## K2BaFe6O11 (P4bm)
r²SCAN+U, by a search for non-collinear orders results
net magnetisation with non-collinear spins allowed: 0.00 μB per formula unit

## Zr3Os3Si2B (P-62m)
r2SCAN results
V/N: 15.0 Å^3/atom

## BaCr5Fe3 (P-3m1)
r2SCAN results
formation enthalpy: 0.18 eV per atom

## Nb2Te5 (P2/m)
r²SCAN+rVV10 results
computed band gap Eg: 0.00 eV

## Ta6C5 (C2/m)
r2SCAN results
shear modulus: 183 GPa
elastic modulus: 452 GPa

## SbAs (P213)
r2SCAN results
compression modulus: 26 GPa

## SiB2CS2 (P3m1)
r²SCAN+rVV10 results
calculated density: 2.75 g/cm^3
formation energy ΔEcp relative to the most competing phases: 36 meV/atom
atomisation energy per atom: 5.63 eV per atom

## Cr2Te2O9 (C2/c)
r²SCAN+rVV10 results
calculated density: 6.02 g/cm^3
atomisation energy per atom: 4.50 eV per atom
Fermi-level density of states: 0.23 per eV per atom

## cubic Sb2O3
diffusion Monte Carlo on cohesion (with LDA's fixed nodes, against r²SCAN) results
change in cohesive energy on going from DFT to diffusion QMC: 0.01 eV per atom

## Cr2Mn3H5 (C2/m)
r2SCAN results
shear modulus: 116 GPa
elastic modulus: 266 GPa

## LaThCo2Ni8 (P6/mmm)
PBEsol results
largest site-resolved magnetic moment: 1.15 μ_B
volume magnetization μ0M: 0.30 T
absolute DOS spin polarization at EF: 38 %
energy of the lowest non-ferromagnetic order relative to the ferromagnetic state: 13 meV per magnetic atom

## La2ZnNiS6 (P1)
r²SCAN+rVV10 results
calculated density: 4.81 g/cm^3
formation energy ΔEcp relative to the most competing phases: 125 meV/atom
atomisation energy per atom: 4.84 eV per atom
Fermi-level density of states: 0.19 per eV per atom

## CoF4 (P21/c)
r²SCAN+U results
remark: the magnetic order is undecided
largest site-resolved magnetic moment: 2.29 μ_B
volume magnetization μ0M: 0.00 T
energy of the lowest non-ferromagnetic order relative to the ferromagnetic state: 0.0 meV per magnetic atom

## Ti12MnC6 (R-3)
r2SCAN results
computed band gap Eg: 0.00 eV

## TiNbSn2 (P1)
r2SCAN results
formation enthalpy: -0.25 eV per atom

## Mg3ScN3 (P2/m)
r2SCAN results
computed minimum direct band gap: 2.44 eV